Computed values

ordered Hf0.25Ti0.25Zr0.5S2 [C222, #21], biaxially strained by +3% in the (100) plane
functional: DFT-PBE
longest Hf–neighbour distance in the first coordination sphere: 2.570 Å
(100) out-of-plane strain: -2.567 %